r²SCAN+rVV10 predicts that the reaction MoO2Cl2 → MoOCl2* + O* at a full inhibitor layer of acetic acid (bound by AcOH → C2H3O2* + ½ H2; 7.6 per nm²) on clean Ru(0001) surface (in-plane cell area 1.57 nm²) (remark: not checked against measurements; the adsorbed precursor is ionized, so this holds only at about one per cell; the inhibitors move aside, over an unknown barrier) has a reaction barrier from the adsorbed state of 2.26 eV.